Calculated properties

With PBEsol, we obtain for Mg3Zn5Te8 [Pm] an enthalpy of formation of -0.5 eV/atom.

With PBE, we obtain for Pb3SnSeTe3 [P4/mmm] an enthalpy of formation of -0.4 eV/atom.

Calculations on ordered Ta0.5Nb0.5ZrO4 [P-4m2] with PBEsol yield an enthalpy of formation of -3.0 eV/atom.

Calculations on NiCu2Ru [P4/mmm] with PET-OMat-S (machine-learned potential) yield an enthalpy of formation of 0.3 eV/atom.